[r2SCAN] BaNi₂Zn₃ (space group Cmcm): ρ_calc = 7.030 g/cm3, average nearest-neighbor distance = 2.588 Å, lattice parameter a = 10.50 Å, length of lattice vector b = 7.853 Å, unit-cell parameter c = 5.167 Å, mean bond length at the Ba site for 21-fold coordination = 3.514 Å